Crystal & Symmetry & Functional & Result \\
\hline
TcW4Ti2 & I4/mmm, no. 139 & DFT-PBEsol & formation enthalpy -0.19 eV atom⁻¹ \\
SnTl2F6 & P-3m1, no. 164 & DFT-PBEsol & volume 16.8 Å³ per atom \\
ThAsTe & I4/mmm, no. 139 & r2SCAN+rVV10 & formation enthalpy -1.38 eV atom⁻¹ \\
NbScMg2O6 & R3, no. 146 & DFT-PBEsol & formation enthalpy -2.99 eV atom⁻¹ \\